formula, case, theory, transition-state interatomic distance of the Si–Ge bond made in the reaction [Å], transition-state interatomic distance of the H–Ge bond made in the reaction [Å], TS bond length of the Si–H bond that is cleaved [Å], "νi(TS), lower bound [1/cm]"
otherwise Cl-covered Ge(001)-2×1, "reaction Si2H6(g) → Si2H5* + H* (dissociative adsorption) at the two atoms of one dimer (bare Ge and bare Ge), 2.56 nm² cell", r2SCAN+rVV10, 2.91, 1.65, 1.82, 233
clean 2-layer Ge/Si(001)-2×1, "reaction SiH4(g) → SiH3* + H* (dissociative adsorption) at the two atoms of one dimer (bare Ge and bare Ge), in-plane supercell area 2.36 nm²", r2SCAN+rVV10, 2.71, 1.65, 1.80, 318